{"formula": "TaSi2", "sg": "P6222, no. 180", "case": "beryllium diffusion via vacancies, occupying the Si lattice site, associated with a missing Si atom", "xc": "r2SCAN", "transition-state beryllium magnetic moment [Bohr magnetons]": 0, "relaxation volume ΔV_rel at the transition state [Å³]": -1.9, "minimum Be-Si distance at the transition state [Å]": 2.45, "minimum Be-Ta distance at the transition state [Å]": 2.58}
{"formula": "pristine W(110)", "case": "ordered monolayer of the phosphonic acid C11H23O3P (R-PO(OH)2 → RPO3H* + ½ H2, R = undec-10-enyl), surface density 4.04 molecules per nm², 2 in each cell", "xc": "rev-vdW-DF2", "remark": "this kind of calculation missed its lab check; such tilts were far too large", "tail tilt ⟨θ⟩ from the surface normal [°]": 44.5}
{"formula": "gaseous SiFClI2", "case": "name: chlorofluorodiiodosilane", "xc": "binary-encounter-Bethe (BEB) theory on G0W0 levels//ωB97X-D3(BJ)", "remark": "not checked against measurements", "E(σ_max) for electron-impact ionization [eV]": 64}
{"formula": "two-Si-coordinated N dangling bond with extra H near the interface of Si3N4 and the polar faces of Al0.25Ga0.75N", "case": "within amorphous Si3N4, 3.3 Å from interface 1 (Al0.25Ga0.75N (0001), metal face, against Si3N4)", "xc": "r2SCAN", "remark": "one site in one model; this method missed its lab check", "N–H bond length in charge state 0 [Å]": 1.011, "harmonic wavenumber of the N-H stretching vibration for charge state 0 [cm-1]": 3522, "N-H stretch wavenumber with anharmonic correction, charge 0 [cm-1]": 3355, "N-D stretch frequency in the harmonic approximation, charge state 0 [cm-1]": 2573, "anharmonic N-D stretching frequency, charge state 0 [cm-1]": 2484}